At the r2SCAN+rVV10 level, a freestanding HfO$_{2}$ membrane with (100) faces and 8 cation layers, derived from the tetragonal P42/nmc polymorph (orientation given for a 3.6 × 3.6 × 5.2 Å bulk cell, top and bottom each with 3 × (O exchanged for 2 F) per 37 Å²) (remark: not checked against measurements; it may have no barrier to the lower form; only metastable) shows an avg. cation Bader charge, cation layer no. 7 from higher-vacuum-level surface of 2.70 e and an avg. cation Bader charge, cation layer no. 8 from higher-vacuum-level surface of 2.72 e.